Calculated properties

At the transition-state theory on rev-vdW-DF2//r2SCAN+rVV10 (no better than guessing on published processes) level, the initial uptake of dicarbonyl(methylcyclopentadienyl)(nitrosyl)molybdenum with no inhibitor on bare Mo(110) vs. methylated a-SiO₂ as a SiOCH model (2.8 nm⁻² Si-CH₃, 1.4 nm⁻² OH) (precursor at 10 Pa) (remark: this method missed its lab check on sticking probabilities; first steps on ideal surfaces, not a film's selectivity; one patch of a glass that a learned potential made; the slab may have a lower form; this approach missed its lab check on selectivity; uptake on Mo(110) may be too high) shows an orders of magnitude by which uptake on Mo(110) is faster than on SiOCH at 150 °C of 13.2, an orders of magnitude by which uptake on Mo(110) is faster than on SiOCH at 250 °C of 11.8 and an orders of magnitude by which uptake on Mo(110) is faster than on SiOCH at 350 °C of 10.8.